Simulation summary

[r2SCAN] cubic NbC (space group Fm-3m), substitutional Li impurity at the Nb site (LiNb) (remark: not checked against measurements; may not be converged with the cell's size): solution energy of Li relative to bulk Li and bulk Nb = 1.97 eV
[optB86b-vdW on r2SCAN geometries] hexagonal Ti5Si3 (space group P6_3/mcm), substitutional Sb impurity at the Si site (SbSi), Δμ_i ≤ 0 and vacancy E_f ≥ 0 as the only bounds on the rich limits, no limits from other compounds (remark: not checked against measurements): solution energy of Sb under Ti-rich conditions, relative to bulk Sb = -1.12 eV, solution energy of Sb under Si-rich conditions, relative to bulk Sb = 0.95 eV